crystal  system  functional  remark  energy of the transition state relative to the neutral passivated site alone and a hole at the valence-band edge of Si [eV]
Si_2O≡Si dangling bond near the interface in Si(001)/SiO2/HfO2  0.6 Å into the Si from interface 1, the upper (001) face of Si against SiO2, total charge +1, reaction: Si-H → bare Si + H in a nearby bond  HISS  one path at one site in one model; the same calculation in HSE06 missed its lab check  2.45